Calculated properties

r2SCAN+rVV10 predicts that trigonal GaSiS3 (P-31m, no. 162) has a volume of 19.9 Å³ per atom.

r2SCAN+U gives monoclinic Li4Ni3Ti5O16 (Cm, no. 8) a volume of 9.9 Å³ per atom.